First-principles data

PBE predicts that a (110)-oriented surface of WGeSi in I4mm (11.6 Å slab) has a mean distance to the closest neighbouring atom of 2.567 Å, a film thickness (nucleus to nucleus) of 9.719 Å and a shortest interatomic distance of 2.496 Å.
PBEsol predicts that a (11-20) thin film of tungsten phosphide (WP) (around 10 angstroms thick, outermost phosphorus swapped out for antimony) has a mean distance to the closest neighbouring atom of 2.484 Å, a thickness between the outermost atoms of 9.661 Å and a distance from a substituted site to the nearest host atom in the film of 2.840 Å.
LDA gives the (110) surface of MnNiZn2 in P4/mmm (5.6 Å film) a mean distance to the closest neighbouring atom of 2.428 Å, a film thickness (nucleus to nucleus) of 3.842 Å and a shortest interatomic distance of 2.363 Å.
rev-vdW-DF2 gives an atomically thin sheet of ScGe2SbSe5 in P3m1 (2-layer stack) a mean distance to the closest neighbouring atom of 2.759 Å, a thickness between the outermost atoms of 29.21 Å and an average interlayer distance d of 16.08 Å.
PBEsol predicts that a (110)-oriented surface of rock-salt sodium chloride in Fm-3m (7.9 Å slab) has a mean distance to the closest neighbouring atom of 2.707 Å, a film thickness (nucleus to nucleus) of 5.997 Å and a shortest interatomic distance of 2.688 Å.
PBE+D3(BJ) gives an atomically thin sheet of BiSbSeTe2 in R3m (3-layer stack) a mean distance to the closest neighbouring atom of 2.977 Å, a thickness between the outermost atoms of 26.95 Å and an average interlayer distance d of 9.818 Å.
PBEsol gives a (010)-oriented surface of Al2GaP3 in Imm2 (17.4 Å slab) a mean distance to the closest neighbouring atom of 2.351 Å, a film thickness (nucleus to nucleus) of 15.86 Å and a shortest interatomic distance of 2.321 Å.
PBE gives a (100)-oriented surface of WHfO4 in P21 (9.9 Å slab) a mean distance to the closest neighbouring atom of 2.020 Å, a film thickness (nucleus to nucleus) of 9.147 Å and a shortest interatomic distance of 1.901 Å.
PBEsol gives a (010)-oriented surface of NbLaBa2O6 in C2/m (12.1 Å slab) a mean distance to the closest neighbouring atom of 2.152 Å, a film thickness (nucleus to nucleus) of 11.32 Å and a shortest interatomic distance of 1.825 Å.
PBEsol predicts that a (100)-oriented surface of TiYGe in P4/nmm (8.0 Å slab) has a mean distance to the closest neighbouring atom of 2.726 Å, a film thickness (nucleus to nucleus) of 6.028 Å and a shortest interatomic distance of 2.612 Å.
r2SCAN gives a (11-20)-oriented surface of wurtzite gallium arsenide in P63mc (8.1 Å slab) a mean distance to the closest neighbouring atom of 2.423 Å, a film thickness (nucleus to nucleus) of 6.420 Å and a shortest interatomic distance of 2.403 Å.
PBE+D3(BJ) gives an atomically thin sheet of WSTe in R3m (4-layer stack) a mean distance to the closest neighbouring atom of 2.524 Å, a thickness between the outermost atoms of 22.91 Å and an average interlayer distance d of 6.500 Å.